Computed values

Crystal; Symmetry; Functional; Remark; Bulk elastic modulus [GPa]
Ti6ZnAs2; P-62m; DFT (PBEsol); -; 143
K₂MgZrSe₄; P2/m, #10; PET-MAD-S 1.6 (machine-learned potential); -; 42
SiSTe; P2₁/c, #14; PET-OMAD-S+D3(BJ) (machine-learned potential); -; 23
ordered In₀.₈₇₅Al₀.₁₂₅P₀.₅As₀.₅; Pm, #6; DFT (PBEsol); -; 63
Sc₃GaO; Cmcm, #63; DFT (PBEsol); -; 108
TlSe-type KInS2; I4/mcm; PET-OMAD-S (machine-learned potential); -; 25
LaSeO₃F; P1̄, #2; SevenNet-0 (machine-learned potential); -; 41
La3MoW2N6; C2/m; DFT (PBEsol); doubtful: it relaxed to a cell whose proportions differ from the given one's by over 8%; 200